Y2Cu2O5 (C2/m), (100) slab, 5.7 Å film / r²SCAN+D3(BJ) / calculated band gap E_g 0.00 eV
Co4Ni4Cu5Ru (Pm) / HSE06 hybrid DFT / calculated band gap E_g 0.00 eV